{"compound": "trigonal SnS2", "space_group": "P-3m1", "system": "1T phase, [10-10] uniaxial tensile loading, remaining stresses relaxed to zero", "method": "r²SCAN+rVV10", "remark": "past the first instability in r2SCAN+rVV10", "strain perpendicular to both the pulling direction and [-12-10] at 15% axial extension [%]": -5.9, "strain perpendicular to both the pulling direction and [-12-10] at 17.5% axial extension [%]": -6.8, "strain perpendicular to both the pulling direction and [-12-10] at 18.8% axial extension [%]": -7.3, "strain perpendicular to both the pulling direction and [-12-10] at 20% axial extension [%]": -7.3}
{"compound": "In-Ga-Zn oxide (amorphous, 2:3:1 metal atomic ratio)", "system": "In atom (bonded to 7 O; to 6 O without the defect; 3.39 Å from the defect) at interstitial H (charge +1; as a hydroxyl; nearest metals Ga at 2.5 Å, In at 2.6 Å, In at 2.8 Å, In at 2.8 Å and In at 3.1 Å)", "method": "DFT-r2SCAN", "remark": "such values missed their lab check, which had only other elements; a learned potential made the glass", "¹¹⁵In nuclear quadrupole coupling constant (C_Q) [MHz]": 155, "ηQ": 0.84}
{"compound": "orthorhombic IrSi", "space_group": "Pnma", "system": "F_i, lowest-energy site, F referenced to HF with H2 as by-product", "method": "RPBE on rescaled r²SCAN geometries", "remark": "not checked against measurements", "dissolution energy neglecting zero-point vibrations [eV]": 3.59, "impurity solution energy after r2SCAN zero-point correction [eV]": 3.55}
{"compound": "a single P adatom on Os(0001)", "method": "r²SCAN+rVV10", "remark": "this method missed its lab check on barriers", "hopping diffusion barrier E_hop along the lowest-barrier direction [eV]": 0.556}
{"compound": "hydroxyl-terminated monoclinic HfO2(-111) with 2.3 terminal and 2.3 bridged OH per nm²", "system": "band of the antisymmetric Hf-O stretch of O bonded to three Hf and Mo (mixed with the Mo-O stretch of O bonded to three Hf and Mo; the highest in wavenumber of 3 such; one mode per cell) at the reacting site after the step O-MoF5* + H2O → O-MoF4(OH)* + HF (earlier: MoF6 binds at O-H and loses F as HF), in-plane cell area of 1.3 nm²", "method": "r²SCAN+rVV10", "remark": "not checked against measurements; other bonds also changed, which the equation doesn't show; the product may have lower forms; less sure, as it couples to atoms that were held", "IR intensity per cell with the field normal to the surface [km/mol]": 25}
{"compound": "amorphous Ga2O3 (a-Ga2O3)", "system": "O atom (bonded to 3 Ga; 3.05 Å from the defect) at an O vacancy holding one H (charge -1; as H on metal; the missing O was bonded to 3 Ga; nearest metals Ga at 1.7 Å, Ga at 1.7 Å, Ga at 2.0 Å, Ga at 3.3 Å and Ga at 3.3 Å)", "method": "LAK on r²SCAN geometries", "remark": "such values missed their lab check; a learned potential made the glass; metals trap two of the electrons", "¹⁷O QCC (C_Q) [MHz]": 6.00}
{"compound": "reaction N2H4* → 2 NH2* on Ru(0001) precovered with 3.1 Me-amd per nm²", "system": "1.59 nm² cell, Me-amd: N,N'-dimethylacetamidinate", "method": "RPBE//rev-vdW-DF2", "remark": "the clean surface's cell may differ in width", "transition-state energy relative to that on the clean surface, both referenced to the gas phase [eV]": 1.75}
{"compound": "hydroxyl-covered (0001) face of alpha-Al2O3 with 15.3 bridged OH groups/nm²", "system": "band of the bend of OH bonded to three Al (the higher in wavenumber of 2 such; one mode per cell) at the reacting site after the step O-SiMe3* + Al2Me6 → O-Al2Me5* + SiMe4 (earlier: SiMe3(NMe2) binds at O-H and loses NMe2 as HNMe2), in-plane cell area of 1.4 nm²", "method": "rev-vdW-DF2", "remark": "not checked against measurements; the product may have lower forms", "IR intensity per cell with the field normal to the surface [km/mol]": 23}
{"compound": "fluorine adatom on tungsten (100)", "method": "transition-state theory on PBEsol", "remark": "the same calculation in r2SCAN+rVV10 missed its lab check on barriers; the prefactor is assumed, and may be tenfold off", "hopping rate per path in the easiest direction at 25 °C [s⁻¹]": 3.6e+10, "hopping rate per path in the easiest direction at 100 °C [s⁻¹]": 1.3e+11}
{"compound": "bilayer of GaSe-type Ga2SeTe (Se-Ga-Ga-Te from the bottom) in AbbA CbbC stacking", "system": "registry given bottom first, anions in caps", "method": "r²SCAN+rVV10", "remark": "not checked against measurements", "relative stacking energy (reference: AbbA BaaB) [meV per unit cell]": 1.21, "electrostatic potential difference (vacuum above minus vacuum below) [mV]": 669.3, "sheet density of electrons donated by the lower layer to the upper layer [×10¹² cm⁻²]": 1.54}
{"compound": "Al(CH3)3 adsorbed on Al/Rh-terminated RhAl(110) precovered with 15.8 Rh per nm²", "system": "1.01 nm² cell", "method": "RPBE//rev-vdW-DF2", "remark": "the same calculation in rev-vdW-DF2 missed its lab check on clean surfaces; a bond is so stretched that an adsorbate may be little more than its pieces; an adsorbed state may be short-lived; it may split as it lands", "binding energy to the surface (negative if bound) [eV]": -1.24, "weakening of adsorption relative to the clean surface (positive if weaker) [eV]": -0.82}
{"compound": "C interstitial near the interface of SiO2 on the (0001) and (000-1) faces of 4H-SiC, model 3", "system": "0.6 Å into the amorphous SiO2 from interface 2, the C face, (000-1), of 4H-SiC against SiO2, bonded to 1 C + 1 O at charge +2, bonded to 1 C + 1 H + 1 O + 1 Si at charge -2, Fermi level at the VBM of 4H-SiC, against graphite", "method": "DFT-HSE06", "remark": "one site in one model; includes a wider rearrangement of the stack; not checked against measurements", "formation energy, charge state +2 [eV]": 0.58, "formation energy, charge state +1 [eV]": 1.55, "formation energy, charge state 0 [eV]": 1.87}
{"compound": "hexagonal La2O3", "space_group": "P-3m1", "system": "(Zr_La + Si_La) complex, charge +2, C1 but nearly Cs symmetry, local vibrational mode: the 2nd highest of 4 found about its light atoms", "method": "DFT-r2SCAN", "fraction of the mode's kinetic energy localized on the defect's Si atom": 0.45, "kinetic energy distribution (KED) fraction for the more strongly contributing of 2 O atoms located 1.67 Å from the defect Si": 0.23, "fraction of the mode's kinetic energy on one O atom 1.66 Å from the defect Si atom": 0.22, "mode kinetic energy fraction on O at 1.67 Å from the defect Si atom (lower value of 2 such neighbors)": 0.08, "angle between the c axis and the displacement of the defect Si atom [°]": 71}
{"compound": "Ni at the coincidence-site interface joining Cu(001) to TiN(001)", "system": "solute coverage 1 atom per 0.83 nm², 13:9 coincidence cell, 33.7° rotation, TiN strained 1.5% and 1.5%", "method": "DFT-r2SCAN", "remark": "not checked against measurements; an idealized interface, with no sites tried inside the TiN", "surface segregation energy, substitutional solute in bulk Cu to the Cu fracture surface, negative if bound [eV]": 0.26}
{"compound": "θ-TaN(0001), with a full layer of NH in the places of the next N", "system": "reaction N-Ta(NtBu)(NEt2)2* + NH2 → N-Ta(NtBu)(NEt2)(NEtCHMe)* + NH3 (hydrogen abstraction by a radical; following N-H* + Ta(NtBu)(NEt2)3 → N-Ta(NtBu)(NEt2)2* + HNEt2; the grafted Ta is bonded to one N of the surface), A = 0.89 nm² per surface cell", "method": "RPBE//r²SCAN+rVV10", "remark": "not checked against measurements; its electronic state is in doubt; the path ends above the lowest product, and the step's own rise may be far lower", "overall activation energy, largest rise from any state to a later one, with desorption included [eV]": 0.14}
{"compound": "α-cristobalite SiO2(101) with 4.9 single silanols per nm²", "system": "band of the O-H stretch of weakly hydrogen-bonded OH bonded to Si (the lower in wavenumber of 2 such; one mode per cell) at the reacting site before the step O-H* + Hf(NEtMe)4 → O-Hf(NEtMe)3* + HNEtMe, 1.6 nm² cell", "method": "r²SCAN+rVV10", "remark": "such values missed their lab check in r2SCAN+rVV10; rough for a hydrogen-bonded group", "anharmonic vibrational frequency in the Morse approximation [cm⁻¹]": 3500}